Simulation summary

| Crystal | Space group | Method | Formation energy [eV atom⁻¹] |
|---|---|---|---|
| AsLa2Se | #15 | PET-OMat-S (machine-learned potential) | -1.83 |
| Au3Cu3Ga2 | Pmmm | PBEsol | -0.11 |